1. Cu3O4 (space group P21/c): r2SCAN+U+rVV10 volume 10.8 Å³ per atom
2. Sn2SiO4 (space group P-1): r2SCAN+rVV10 volume 15.6 Å³ per atom
3. Sn8Ir6Fe4Ta7Ti (space group P-4m2): r2SCAN volume 18.2 Å³ per atom
4. Sr5O3 (space group P4/nmm): r2SCAN volume 27.8 Å³ per atom
5. SnGe2O5 (space group P-3): r2SCAN+rVV10 volume 12.5 Å³ per atom
6. FeCsO2 (space group I-42d): HSE06 volume 18.5 Å³ per atom
7. Ga3Ge2 (space group R-3m): r2SCAN volume 22.1 Å³ per atom
8. TaZn2 (space group Fd-3m), no spin: r2SCAN volume 14.5 Å³ per atom
9. InCuXeBr4 (space group P-3): r2SCAN+rVV10 volume 31.2 Å³ per atom
10. Au2O2F6 (space group P-1): r2SCAN volume 15.0 Å³ per atom
11. Sr2YMnO5 (space group P-421m): r2SCAN+U volume 14.0 Å³ per atom
12. NbTa3Cu2O11 (space group C2/c): r2SCAN volume 12.3 Å³ per atom